First-principles data

1. La4Ag3Sn (space group I4/mmm): r²SCAN N_5d(E$_F$) of La in states/(eV·La atom) 1.33, N_4f(E$_F$) of La in states/(eV·La atom) 0.089, N_4d(E$_F$) of Ag in states/(eV·Ag atom) 0.079, N_5s(E$_F$) of Sn in states/(eV·Sn atom) 0.021, N_5p(E$_F$) of Sn in states/(eV·Sn atom) 0.34
2. Zr$_5$AlSn$_3$ (space group #193): r²SCAN N_4d(E$_F$) of Zr in states/(eV·Zr atom) 0.93, N_3p(E$_F$) of Al in states/(eV·Al atom) 0.34, N_5s(E$_F$) of Sn in states/(eV·Sn atom) 0.008, N_5p(E$_F$) of Sn in states/(eV·Sn atom) 0.15
3. Mg$_2$ZnGa$_2$ (space group #38): r²SCAN N_3d(E$_F$) of Zn in states/(eV·Zn atom) 0.009, N_4s(E$_F$) of Ga in states/(eV·Ga atom) 0.077, N_4p(E$_F$) of Ga in states/(eV·Ga atom) 0.40
4. Y$_2$Rh$_4$ZnGe$_3$ (space group #115): r²SCAN N_4d(E$_F$) of Y in states/(eV·Y atom) 0.91, N_4d(E$_F$) of Rh in states/(eV·Rh atom) 0.52, N_3d(E$_F$) of Zn in states/(eV·Zn atom) 0.020, N_4s(E$_F$) of Ge in states/(eV·Ge atom) 0.052, N_4p(E$_F$) of Ge in states/(eV·Ge atom) 0.54
5. BaMg$_4$Zn$_4$ (space group #137): r²SCAN N_5d(E$_F$) of Ba in states/(eV·Ba atom) 1.13, N_3d(E$_F$) of Zn in states/(eV·Zn atom) 0.005
6. Y$_2$ZnC (space group #194): r²SCAN N_4d(E$_F$) of Y in states/(eV·Y atom) 0.27, N_3d(E$_F$) of Zn in states/(eV·Zn atom) 0.003, N_2p(E$_F$) of C in states/(eV·C atom) 0.030
7. CaIr$_3$Sn$_7$ (space group #167): r²SCAN N_3d(E$_F$) of Ca in states/(eV·Ca atom) 0.14, N_5d(E$_F$) of Ir in states/(eV·Ir atom) 0.19, N_5s(E$_F$) of Sn in states/(eV·Sn atom) 0.038, N_5p(E$_F$) of Sn in states/(eV·Sn atom) 0.19
8. Ba2Pd4AgSn3 (space group P-4m2): r²SCAN N_5d(E$_F$) of Ba in states/(eV·Ba atom) 0.56, N_4d(E$_F$) of Pd in states/(eV·Pd atom) 0.26, N_4d(E$_F$) of Ag in states/(eV·Ag atom) 0.055, N_5s(E$_F$) of Sn in states/(eV·Sn atom) 0.050, N_5p(E$_F$) of Sn in states/(eV·Sn atom) 0.80
9. CaMg (space group #221): r²SCAN N_3d(E$_F$) of Ca in states/(eV·Ca atom) 0.84
10. Ba2Rh4InSn (space group P-3m1): r²SCAN N_5d(E$_F$) of Ba in states/(eV·Ba atom) 0.11, N_4d(E$_F$) of Rh in states/(eV·Rh atom) 0.57, N_5s(E$_F$) of In in states/(eV·In atom) 0.044, N_5p(E$_F$) of In in states/(eV·In atom) 0.37, N_5s(E$_F$) of Sn in states/(eV·Sn atom) 0.027, N_5p(E$_F$) of Sn in states/(eV·Sn atom) 0.24
11. MnAu$_3$Al$_2$ (space group #65): r²SCAN N_3d(E$_F$) of Mn in states/(eV·Mn atom) 0.36, N_5d(E$_F$) of Au in states/(eV·Au atom) 0.070, N_3p(E$_F$) of Al in states/(eV·Al atom) 0.25
12. TiPdZnAl (space group F-43m): r²SCAN N_3d(E$_F$) of Ti in states/(eV·Ti atom) 1.08, N_4d(E$_F$) of Pd in states/(eV·Pd atom) 0.23, N_3d(E$_F$) of Zn in states/(eV·Zn atom) 0.009, N_3p(E$_F$) of Al in states/(eV·Al atom) 0.20
13. Y$_2$RuSi$_2$ (space group #12): r²SCAN N_4d(E$_F$) of Y in states/(eV·Y atom) 0.71, N_4d(E$_F$) of Ru in states/(eV·Ru atom) 0.51, N_3p(E$_F$) of Si in states/(eV·Si atom) 0.19
14. SrZn$_4$Ga$_2$ (space group #65): r²SCAN N_4d(E$_F$) of Sr in states/(eV·Sr atom) 0.38, N_3d(E$_F$) of Zn in states/(eV·Zn atom) 0.009, N_4s(E$_F$) of Ga in states/(eV·Ga atom) 0.048, N_4p(E$_F$) of Ga in states/(eV·Ga atom) 0.38
15. Ni$_2$InAl (space group #123): r²SCAN N_3d(E$_F$) of Ni in states/(eV·Ni atom) 0.50, N_5s(E$_F$) of In in states/(eV·In atom) 0.045, N_5p(E$_F$) of In in states/(eV·In atom) 0.28, N_3p(E$_F$) of Al in states/(eV·Al atom) 0.24
16. La7PtCl12 (space group No. 148): r²SCAN+rVV10 N_5d(E$_F$) of La in states/(eV·La atom) 0.53, N_4f(E$_F$) of La in states/(eV·La atom) 0.079, N_5d(E$_F$) of Pt in states/(eV·Pt atom) 0.13, N_3p(E$_F$) of Cl in states/(eV·Cl atom) 0.023